a-InGaO (In:Ga = 1:5), O atom (neighbours Ga at 1.80 Å (which has 4 O), Ga at 1.80 Å (4 O); 2.68 Å from the defect) at an O vacancy holding one H (charge -1; as H on metal; the missing O was bonded to 3 Ga; nearest metals Ga at 1.6 Å, In at 1.8 Å, Ga at 2.1 Å, Ga at 3.1 Å and Ga at 3.4 Å); LAK on r2SCAN geometries (remark: such values missed their lab check; a learned potential made the glass; metals trap two of the electrons, and in HSE06 such forms are almost never as stable as charge +1); oxygen-17 quadrupolar coupling C_Q: 5.05 MHz; electric field gradient asymmetry parameter: 0.88
bare Rh(111), surface Rh atom (bonded to 9 Rh, and to N of the adsorbate; 0.1 Å above the adsorbate-free surface's top heavy atom; one of 4 alike) beside the adsorbed product of the step N2H4 → NH2* + NH2* (N2H4 dissociates at its N-N bond), coverage 1.01 per nm²; r2SCAN on r2SCAN+rVV10 geometries (remark: the product may have lower forms); ground-state Bader charge of Rh: 0.12 e; final-state partial charge on Rh from Bader analysis, including the charge of the core hole: -0.01 e